Computed values

MoHI3 + H → MoI3 + H2 reaction with all species adsorbed on Mo(110) by rev-vdW-DF2 (remark: this method puts whole depositions too far uphill; a bond is so stretched that an adsorbate may be little more than its pieces) => reaction energy (each species adsorbed separately) 0.88 eV
otherwise clean Si0.75Ge0.25(001)(2×1) of an unrelaxed epilayer lattice-locked to silicon, −1.0% biaxial strain, reaction H* + H* → H2(g) (recombinative desorption) at the two atoms of one dimer (Si-H and Si-H), 2.36 nm² slab cell by r²SCAN+rVV10 (remark: not checked against measurements; one random arrangement of the alloy) => reaction energy (to the separated products) 2.02 eV, reaction energy (to the adsorbed products, before desorption) 1.96 eV, desorption energy of the gaseous product 0.06 eV
amorphous HfO2 surface bearing 6.7 OH groups per nm², reaction O-H* + Ru(EtCp)(dmpd) → O-Ru(EtCp)* + Hdmpd (Ru(EtCp)(dmpd) = (2,4-dimethylpentadienyl)(ethylcyclopentadienyl)ruthenium), lateral cell area: 1.19 nm² by r²SCAN+rVV10 (remark: not checked against measurements; one patch of a glass that a learned potential made) => reaction energy (from the separated reactants to the adsorbed products) -0.77 eV, reaction energy (from the separated reactants to the separated products) 0.46 eV, desorption energy of the gaseous product 1.23 eV
amorphous MoO3 with 4.1 OH per nm² (a model of molybdenum's native oxide), reaction O-H* + HfCp2Cl2 → O-Hf(C5H5)Cl2* + CpH (HfCp2Cl2 = dichlorobis(cyclopentadienyl)hafnium), 1.46 nm² cell by r²SCAN+rVV10 (remark: not checked against measurements; includes a surface proton's move; one patch of a glass that a learned potential made) => reaction energy (from the separated reactants to the separated products) -0.69 eV
dissociation of adsorbed CH3OH into adsorbed CH2OH and H on CH2CHCH2-precovered Rh(111) (3.0 CH2CHCH2 per nm²), simulation cell of 1.01 nm² in the surface plane by r²SCAN+rVV10//rev-vdW-DF2 (remark: not checked against measurements; the slab's lower magnetic state isn't used) => reaction energy (each species adsorbed separately) -0.26 eV
W (110), bare, reaction [C11H19O2]* + HfCl4 → Cl* + [C11H19O2]HfCl3* at a full inhibitor layer of 2,2,6,6-tetramethyl-3,5-heptanedione (enol) (bound by Hthd → C11H19O2* + ½ H2; 1.3 per nm²), lateral cell area: 1.48 nm² by rev-vdW-DF2//r²SCAN+rVV10 (remark: not checked against measurements) => reaction energy (from the separated reactants to the adsorbed products) 0.39 eV
formation of adsorbed atomic Al and adsorbed N(CH3)3 from Al(N(CH3)3)* on Ni(111) by rev-vdW-DF2 (remark: this method puts whole depositions too far uphill) => reaction energy (each species adsorbed separately) 0.33 eV
CH2F2* → CHF2* + H* on Ir(211) by RPBE//rev-vdW-DF2 (remark: not checked against measurements) => reaction energy (each species adsorbed separately) -0.65 eV